Simulation summary

CF<sub>2</sub>/amorphous HfO<sub>2</sub> adsorption system with a bare substrate, coverage 0.84 per nm², intact by r2SCAN+rVV10 (remark: one small patch, and a learned potential made the glass; at best metastable, as a reacted form is lower in r2SCAN+rVV10) => deformation energy of the surface 0.74 eV, deformation energy of the adsorbate 0.21 eV, interaction energy of the deformed adsorbate and surface -3.22 eV, nonlocal dispersion term of the adsorption energy -0.21 eV, zero-point energy change on adsorption 0.10 eV, highest harmonic wavenumber of the adsorbate 1097 cm-1
p(2×2)-reconstructed clean Si(100) with buckled dimers, one impact of a neutral 25 eV Ar atom, incident at 75° from the normal, on a line that passes 1.56 Å from Si at the top and 1.55 Å from Si 0.7 Å below the top, slab at 0 K, depths below the host's highest atom, negative above it by r2SCAN molecular dynamics (remark: one trajectory, not a mean) => depth of the projectile (at 36.7 fs) -2.05 Å, depth of the projectile (at 42.7 fs) -1.89 Å, depth of the projectile (at 52.7 fs) -1.68 Å, depth of the projectile (at 74.8 fs) -1.59 Å, depth of the projectile (at 108.2 fs) -2.00 Å, depth of the projectile (at 141.3 fs) -2.86 Å
Pca2_1 Hf<sub>0.5</sub>Zr<sub>0.5</sub>O<sub>2</sub> (101) slab in vacuum (8 cation layers), polar axis c, Hf and Zr in alternate planes, with 1 × (O added as a peroxide) on each face per 37 Å² cell by r2SCAN+rVV10 (remark: not checked against measurements; it may have no barrier to the lower form; only metastable) => mean bond length in cation layer 7 (counted from the polarization's positive face) 2.107 Å, mean bond length in cation layer 8 (counted from the polarization's positive face) 2.104 Å
amorphous oxide with a metal composition of In:Ga:Zn = 1:2:1, Ga atom (bonded to 5 O; 3.39 Å from the defect) at an O vacancy holding one H (charge -1; as H on metal; the missing O was bonded to 1 In and 2 Ga; nearest metals Ga at 1.7 Å, Ga at 2.1 Å, Ga at 2.5 Å, In at 3.2 Å and In at 3.4 Å) by r²SCAN (remark: not checked against measurements; a learned potential made the glass; metals trap two of the electrons, and in HSE06 such forms are almost never as stable as charge +1; includes a lasting rearrangement of the glass; without the cell's charged background, about 0.2 eV higher per unit of positive charge; with the core hole its sign may differ) => initial-state Ga 1s binding-energy shift (relative to its element's mean in the defect-free film) -0.45 eV, initial-state Ga 1s binding-energy shift (relative to the same atom without the defect) 0.03 eV
α-Al<sub>2</sub>O<sub>3</sub>, complex of a substitutional Cl impurity at the O site and a substitutional Hf impurity at the Al site, in its lowest form at each charge by r²SCAN (remark: the supercell may bias an open shell's anisotropy; not checked against measurements) => slope of the formation energy with tensile biaxial strain in the (001) plane (charge +1, Fermi level at the valence band top) -531 meV/%, slope of the formation energy with tensile strain under uniaxial stress along [100] (charge +1, Fermi level at the valence band top, minimum over orientations) -214 meV/%, slope of the formation energy with tensile strain under uniaxial stress along [100] (charge +1, Fermi level at the valence band top, maximum over orientations) -165 meV/%
zinc-blende GaAs (space group F-43m), Ga on As's site next to a vacancy of As, in its lowest form at each charge by HSE => relaxation volume (charge -1, Fermi level at the valence band top) -4.3 Å³, relaxation volume (charge -1, Fermi level at the conduction band bottom) -23.0 Å³, slope of the formation energy with tensile biaxial strain in the (001) plane (charge -1, Fermi level at the valence band top, minimum over orientations) -22 meV/%, slope of the formation energy with tensile biaxial strain in the (001) plane (charge -1, Fermi level at the valence band top, maximum over orientations) 60 meV/%, slope of the formation energy with tensile strain under uniaxial stress along [110] (charge -1, Fermi level at the valence band top, minimum over orientations) -26 meV/%, slope of the formation energy with tensile strain under uniaxial stress along [110] (charge -1, Fermi level at the valence band top, maximum over orientations) 85 meV/%
AlFI* → AlI* + F* on the Al-terminated NiAl(100) surface by r2SCAN+rVV10//rev-vdW-DF2 (remark: this method puts whole depositions too far uphill) => reaction energy (each species adsorbed separately) -0.54 eV
amorphous InGaO_x (In/Ga = 3/1), Ga atom (bonded to 4 O; 3.43 Å from the defect) at an O vacancy (charge +2; the missing O was bonded to 2 In and 1 Ga; nearest metals Ga at 2.0 Å, In at 2.5 Å, In at 3.0 Å, In at 3.2 Å and Ga at 3.4 Å) by HSE06 on r2SCAN geometries (remark: such values missed their lab check; a learned potential made the glass; includes a lasting rearrangement of the glass) => quadrupole coupling C_Q of ⁷¹Ga 20.6 MHz
N transport along the (11-24)/[1-100] symmetric tilt grain boundary in hexagonal close-packed Ru by GGA-PBEsol (remark: the same calculation in r2SCAN missed its lab check) => migration barrier of the interstitial N (along [1-100]) 1.74 eV, migration barrier of the interstitial N (along [22-4-3]) 1.41 eV
amorphous In2O3, In atom (bonded to 5 O; 2.89 Å from the defect) at interstitial H (charge +1; as a hydroxyl; nearest metals In at 2.6 Å, In at 2.7 Å, In at 2.7 Å, In at 2.9 Å and In at 2.9 Å) by r²SCAN (remark: not checked against measurements; a learned potential made the glass; without the cell's charged background, about 0.2 eV higher per unit of positive charge; with the core hole its sign may differ) => initial-state In 1s binding-energy shift (relative to its element's mean in the defect-free film) -0.06 eV, initial-state In 1s binding-energy shift (relative to the same atom without the defect) 0.15 eV
a-ZrO<sub>2</sub>/a-Al<sub>2</sub>O<sub>3</sub> stack, O atom (bonded to 2 Al at 1.72 to 1.76 Å with an angle of 139°; 5.2 Å from the defect's centre; 5.5 Å into the amorphous Al2O3 from the interface) at an O vacancy (charge 0; 3.0 Å into the amorphous Al2O3 from the interface) in a stack by r2SCAN ΔSCF on HSE06 geometries (remark: atoms' shifts narrowly missed their lab check; one small model of the interface) => core-level O 1s binding-energy shift (relative to the same atom without the defect) 0.44 eV
OH⁻-driven scission of the Hf–O bond of Hf(OH)<sub>3</sub>–OAl(OH)<sub>2</sub>(H<sub>2</sub>O), a cluster model of doped or mixed HfO<sub>2</sub>, in aqueous solution, 3 further explicit waters, etchant at 1 mol/L, hydrolysis by PBE0-D3(BJ)/SMD//B3LYP-D4 (remark: this method missed its lab check; includes the metal's uptake of water; the metal may hold too few waters; forms with a further bridge, which can be much lower, were left out) => Gibbs energy of the transition state relative to the separated reactants (Hf-O breaks, 25 °C) -45.5 kJ/mol
additional nickel atom in the amorphous TiSi<sub>2</sub>O<sub>6</sub> matrix, charge +1, Fermi level at mid-gap, mean over cells' lowest sites by r²SCAN (remark: not checked against measurements; a learned potential made the glass; the glass settled further in some cells) => solution energy (against bulk Ni) 0.56 eV, solution energy (against a free Ni atom) -4.03 eV
F/Al(100) at a coverage of 9.4 atoms/nm², recoil ejection of F from the surface, kick along the outward normal to the F atom, which has 1 F-Al bond to the surface and is outermost, 1.27 nm² cell at 0 K by r2SCAN molecular dynamics (remark: not checked against measurements) => outward kinetic energy left to the F once it has escaped (estimated after a recoil of 8.417 eV) 0.15 eV, outward kinetic energy left to the F once it has escaped (estimated after a recoil of 10.33 eV) 2.47 eV
the reaction AlH3* + CuI* → AlH3I* + Cu* on Al/Cu-terminated θ-CuAl2(101) by optB88-vdW//rev-vdW-DF2 (remark: the same calculation in rev-vdW-DF2 missed its lab check; further bonds break past the saddle) => activation barrier from the separately adsorbed reactants 0.29 eV
a-InGaZnO<sub>4</sub> (6.9 OH/nm²), band of the rock of CH2 bonded to C and Zn (mixed with the rock of CH3 bonded to C; one mode per cell) at the reacting site after the step O-H* + ZnEt2 → O-ZnEt* + C2H6, 1.2 nm² cell by rev-vdW-DF2 (remark: such values missed their lab check in r2SCAN+rVV10; one small patch, and a learned potential made the glass; the product may have lower forms) => harmonic wavenumber 621 cm-1
H-covered Ge(111) with one adatom bound to each topmost Ge, etch step (*Ge)Si(OH)3 + HCl(g) → *GeH + SiCl(OH)3(g) (HCl breaking the last Si-Ge back bond), 1.25 nm² cell by r2SCAN+rVV10 => Si-Cl distance at the transition state (a bond that the reaction forms) 2.90 Å, Ge-H distance at the transition state (a bond that the reaction forms) 1.85 Å, Cl-H distance at the transition state (a bond that the reaction breaks) 1.78 Å, Si-Ge distance at the transition state (a bond that the reaction breaks) 2.68 Å, lower bound on the transition state's imaginary frequency 643 cm-1
O + Al(CH<sub>3</sub>)<sub>3</sub> → OH + Al(CH<sub>2</sub>)(CH<sub>3</sub>)<sub>2</sub> (abstraction, gas phase) by PW6B95-D3(BJ)//ωB97X-D3(BJ) (remark: the same calculation in ωB97M-V missed its lab check on activation energies; the saddle lies below the separated products) => activation enthalpy at 298 K (from separated reactants, triplet path) -113.6 kJ/mol
a Ge dangling bond (backed by two Si and one Ge) near the interface of SiO2 on relaxed Si0.25Ge0.75(001), 0.9 Å into the Si0.25Ge0.75 from interface 1, total charge 0, reaction: Ge• + H2O → Ge-OH + H by HSE (remark: one path at one site in one model; the released atom ends up bonded, not free; not checked against measurements) => forward barrier 1.10 eV
bilayer of GaSe-type Ga2SSe (S-Ga-Ga-Se from the bottom) on PtSe2 in AbC AccA stacking, sites lettered from the bottom, anions in capitals, strained to a common lattice by r2SCAN+rVV10 (remark: not checked against measurements) => interlayer spacing between the facing atomic planes 3.144 Å, electrostatic potential step (vacuum above minus below) 360.0 mV, interlayer shear mode of rigid layers 14.6 cm-1, interlayer breathing mode of rigid layers 24.8 cm-1, electron transfer from the lower layer to the upper -4.20 ×10¹² cm⁻²
amorphous InZnO_x (In/Zn = 1/3), Zn atom (bonded to 4 O; 2.85 Å from the defect) at an O vacancy holding one H (charge +1; as H on metal; the missing O was bonded to 1 In and 3 Zn; nearest metals Zn at 1.8 Å, In at 2.1 Å, Zn at 2.5 Å, Zn at 2.6 Å and Zn at 2.9 Å) by r²SCAN (remark: such values missed their lab check; a learned potential made the glass) => quadrupole coupling C_Q of ⁶⁷Zn 30.5 MHz, field-gradient asymmetry η 0.10
amorphous oxide with a metal composition of In:Ga:Zn = 2:1:2, In atom (with a share of the trapped electrons; neighbours O at 2.14, 2.15, 2.20 and 2.34 Å; nearest metal Ga at 2.69 Å; 1.87 Å from the defect) at an O vacancy with one H 3.2 Å away (charge -1; as H on metal; the missing O was bonded to 1 In, 1 Ga and 2 Zn; the metals nearest to the vacant site are Ga at 1.5 Å, In at 1.9 Å, Zn at 2.2 Å, In at 3.0 Å and In at 3.6 Å) by HSE06 on r2SCAN geometries (remark: such values missed their lab check, which had only other elements; a learned potential made the glass; metals trap two of the electrons, and in HSE06 such forms are almost never as stable as charge +1) => quadrupole coupling C_Q of ¹¹⁵In -276 MHz, field-gradient asymmetry η 0.68
the gas-phase dissociative electron attachment e⁻ + AlBr3(py) → AlBr3⁻ + pyridine, py: pyridine by CCSD(T)//ωB97X-D3(BJ) (remark: not checked against measurements) => thermochemical threshold energy at 0 K 0.23 eV
BSG dielectric containing four boron atoms per 15 silicon atoms (represented by Si<sub>30</sub>B<sub>8</sub>O<sub>72</sub>), reaction Si-O + HCl → Si-Cl + H-O of one molecule with one Si-O bond, lowest found in a search over such bonds by rev-vdW-DF2 on r2SCAN+rVV10 geometries (remark: barely checked against measurements; the glass is a bond-switching model; probably about 0.2 eV too low, to judge by coupled cluster on molecules) => transition-state energy (relative to the free gas and the empty glass) 0.70 eV
near-interface Hf_Si in SiO<sub>2</sub>/4H-SiC (polar faces), 2.5 Å into the amorphous SiO2 from interface 2, the C face, (000-1), of 4H-SiC against SiO2, at a site bonded to 1 C + 3 O by HSE (remark: one site in one model; its rebonding leaves an atom further out short of a bond) => net spin moment (charge state +2) 0.00 μB, length of the Hf atom's shortest bond, to O (charge state +2) 1.903 Å, intrinsic atomic orbital (IAO) charge of the Hf atom (charge state +2) 1.70 e
Si<sub>0.5</sub>Ge<sub>0.5</sub>(100) with all dimers as OH–Si–Ge–H, alternating in orientation along the row, N atom (in C8H26N4Sn; bonded to H, 2 C and Sn; donating an H bond to O; N-C 1.46 Å, N-Sn 2.30 Å) of reacted Sn(NMe2)4 (turned into C8H26N4Sn (with H2 from the slab, on Ge)), coverage 0.82 per nm² by PBEsol ΔSCF on r2SCAN+rVV10 geometries (remark: not checked against measurements; one random arrangement of the alloy; other products may be lower) => core-level N 1s binding-energy shift (relative to N bonded to 2 C and Sn in gaseous Sn(NMe2)4) 0.34 eV
product complex of the gas-phase ligand exchange Rh(acac)(cod) + BCl3 → Rh(cod)Cl + BCl2OC(CH3)(CHC(CH3)(O)), singlet; acac: acetylacetonate, cod: 1,5-cyclooctadiene by ωB97X-D3(BJ) => entropy at 298 K and 1 bar relative to the separated reactants -178.5 J/(mol K), Rh-Cl distance (additional bond between the two reactants) 2.49 Å, Rh-Cl Mayer bond order (additional bond between the two reactants) 0.41, total Hirshfeld charge on the first reactant's atoms 0.45 e
amorphous GaZnO_x (Ga/Zn = 2/1), O atom (bonded to 3 Ga at 1.86 to 1.90 Å), defect-free, quenched sample 8 by LAK on r2SCAN geometries (remark: such values missed their lab check; a learned potential made the glass) => quadrupole coupling C_Q of ¹⁷O 4.96 MHz
amorphous GaZnO_x (Ga/Zn = 5/1), O atom (neighbours Ga at 1.80 Å (which has 3 O), Ga at 1.82 Å (4 O); 3.53 Å from the defect) at an O vacancy holding one H (charge 0; as H on metal; the missing O was bonded to 3 Ga; nearest metals Ga at 1.8 Å, Ga at 1.9 Å, Ga at 2.5 Å, Ga at 3.0 Å and Zn at 3.0 Å) by HSE06 on r2SCAN geometries (remark: not checked against measurements; a learned potential made the glass; this form is never the stable one in HSE06) => isotropic ¹⁷O hyperfine coupling -33.1 MHz, principal ¹⁷O hyperfine value (smallest in size) -3.8 MHz, principal ¹⁷O hyperfine value (middle in size) -4.7 MHz, principal ¹⁷O hyperfine value (largest in size) -91.0 MHz
reaction Al(dmap)(CH3)2* → Al(CH3)2* + dmap* on Ni(111), dmap: 1-dimethylamino-2-propoxide by optB88-vdW//rev-vdW-DF2 (remark: the same calculation in rev-vdW-DF2 missed its lab check; only an estimate, as no saddle converged; further bonds break past the saddle) => energy of the transition state relative to the gas-phase reactant -0.12 eV
GeSe<sub>2</sub> with an amorphous structure, one Cl2 molecule by PBE0-D3(BJ) on r2SCAN+rVV10 geometries (remark: not checked against measurements; a learned potential made the glass; for the intact gas, which may also react with the glass; in some cells the gas is partly an ion, which semilocal DFT favours) => solution energy at the lowest site (from the free gas, negative if bound, median over 5 cells) -0.50 eV
amorphous InGaO_x (In/Ga = 1/1), Ga atom (bonded to 4 O; 2.97 Å from the defect) at interstitial H (charge +1; as a hydroxyl; nearest metals In at 2.7 Å, In at 2.7 Å, In at 2.8 Å, Ga at 3.0 Å and Ga at 3.4 Å) by HSE06 on r2SCAN geometries (remark: such values missed their lab check; a learned potential made the glass) => quadrupole coupling C_Q of ⁷¹Ga 18.1 MHz